DFT results

Within r²SCAN, the Mn-Mn pair (Mn on Al's site) in Al [Fm-3m] (108-site supercell, 4.87 Å apart, on lattice sites 4.88 Å apart, sharing 2 host neighbours, antiparallel moments) is found to have a change in the relaxation volume on pairing of 0.6 Å³, a largest displacement of a host atom of 0.05 Å, a Bader charge of Mn of -0.36 e, a shortest Mn-Al distance of 2.77 Å and a displacement of Mn off the lattice site of 0.01 Å.
The H-P pair (interstitial H and P on Cu's site) in copper [Fm-3m] (separated by 4.01 Å, 1 host atom adjacent to both, 6 Cu around H, 108-site supercell) was studied in r²SCAN, where its change in the relaxation volume on pairing equals 0.1 Å³, its largest displacement of a host atom equals 0.05 Å, its Bader charge of H equals -0.28 e, its shortest H-Cu distance equals 1.82 Å, its Bader charge of P equals -0.57 e and its shortest P-Cu distance equals 2.50 Å.